DFT results

a vacancy on an As site with O incorporated, near the interface of Al<sub>2</sub>O<sub>3</sub> on GaAs(001) with As termination (0.7 Å into the GaAs from interface 1, the upper As-terminated (001) face of GaAs against Al2O3) was studied in HSE (remark: one site in one model; shallow levels aren't counted), where its charge state with minimum formation energy at the GaAs VBM equals 1 e and its stable charge q at the GaAs conduction-band edge Fermi level position equals -1 e.